Calculated properties

## Pt2Al (space group Pnma)
r2SCAN+SOC results
DOS near EF (about ±0.4 eV): 0.358 states/eV per atom

## HfTi5Ga6 (space group Immm)
HSE12 results
DOS near EF (about ±0.4 eV): 0.421 states/eV per atom

## Y5CuIn4 (space group P4/mmm)
PET-OMat-S (machine-learned potential) results
formation enthalpy: -0.46 eV/atom

## Rh6Al2B (space group Fm-3m)
MACE-MPA-0 (machine-learned potential) results
K0: 213 GPa

## Au5In2(001) (space group C2/c), t_film = 3.8 Å
HSE06 results
theoretical electronic band gap: 0.00 eV

## MgMnCu2S4 (space group I-42m)
HSE06 results
largest local spin magnetic moment μ_spin: 3.720 μ_B

## MgFeCr3AlO8 (space group R3m), neutral interstitial hydrogen, 28-atom supercell, referenced to the pure elements
r²SCAN results
remark: not the ground state; doubtful: the run may have ended in a false, metastable or unconverged electronic or spin state
energy of formation: 1.84 eV

## MgCd2Cl6 (space group C2/m), ultrathin sheet, 2-layer stack
SevenNet-l3i5+D3(BJ) (machine-learned potential) results
cleavage energy Ecl: 0.19 J/m2